{"formula": "MgCd2S2Se", "sg": "Imm2", "case": "(100) slab, film thickness 4.1 Å", "xc": "PBEsol+D3", "remark": "doubtful: it includes the strain energy of another functional's geometry", "surface energy [J m⁻²]": 0.61}
{"formula": "SrLa5Au6", "sg": "Cmmm", "case": "(010) surface, 7.9 Å film", "xc": "HISS", "remark": "doubtful: it includes the strain energy of another functional's geometry", "surface energy [J m⁻²]": 0.82}
{"formula": "AlVO4", "sg": "Cmcm", "case": "(110) surface, 9.1 Å film", "xc": "PBEsol", "surface energy [J m⁻²]": 1.41}
{"formula": "Nb4GaSb2", "sg": "I4/mcm", "case": "(101) slab, film thickness 8.9 Å", "xc": "HSE06", "remark": "doubtful: it includes the strain energy of another functional's geometry", "surface energy [J m⁻²]": 1.83}
{"formula": "SrMgPd4Sn2", "sg": "R-3m", "case": "(11-20) slab, film thickness 6.8 Å", "xc": "r²SCAN", "surface energy [J m⁻²]": 0.96}
{"formula": "TiCo3", "sg": "I4/mmm", "case": "(100) slab, film thickness 3.6 Å", "xc": "SevenNet-0 (machine-learned potential)", "surface energy [J m⁻²]": 2.10}
{"formula": "Lu2Ni2In", "sg": "P4/mbm", "case": "(100) slab, film thickness 10.8 Å", "xc": "optB88-vdW", "remark": "doubtful: it includes the strain energy of another functional's geometry", "surface energy [J m⁻²]": 1.53}
{"formula": "Ti3Sb", "sg": "Pm-3m", "case": "(111) surface, 4.7 Å film", "xc": "PET-OMAD-S (machine-learned potential)", "surface energy [J m⁻²]": 1.36}
{"formula": "MgYAu2", "sg": "P63/mmc", "case": "(10-10) slab, film thickness 12.0 Å", "xc": "r2SCAN+SOC", "remark": "doubtful: it includes the strain energy of another functional's geometry", "surface energy [J m⁻²]": 1.49}
{"formula": "Pt5Cu4", "sg": "I4/mmm", "case": "(100) slab, film thickness 8.1 Å", "xc": "LDA", "remark": "doubtful: it includes the strain energy of another functional's geometry", "surface energy [J m⁻²]": 2.37}
{"formula": "Ca3Pd2In3Ge", "sg": "P-62m", "case": "(10-10) slab, film thickness 6.6 Å", "xc": "SevenNet-0 (machine-learned potential)", "surface energy [J m⁻²]": 0.62}
{"formula": "Ti4VPd3", "sg": "P4/mmm", "case": "(110) slab, film thickness 10.2 Å", "xc": "PET-OMat-S (machine-learned potential)", "surface energy [J m⁻²]": 1.66}
{"formula": "CaRu2GeAs", "sg": "I4mm", "case": "(100) surface, 4.2 Å film", "xc": "vdW-DF3-opt2", "remark": "doubtful: it includes the strain energy of another functional's geometry", "surface energy [J m⁻²]": 1.70}
{"formula": "RuNiAl", "sg": "Cmcm", "case": "(001) surface, 5.7 Å film", "xc": "MACE-MPA-0 (machine-learned potential)", "surface energy [J m⁻²]": 2.05}
{"formula": "K2SCl6", "sg": "C2/m", "case": "(110) slab, film thickness 11.1 Å", "xc": "LDA (VWN)", "remark": "doubtful: it includes the strain energy of another functional's geometry", "surface energy [J m⁻²]": 0.13}
{"formula": "Sc2RuNi", "sg": "P4/mmm", "case": "(110) slab, film thickness 13.5 Å", "xc": "HSE06", "remark": "doubtful: it includes the strain energy of another functional's geometry", "surface energy [J m⁻²]": 1.95}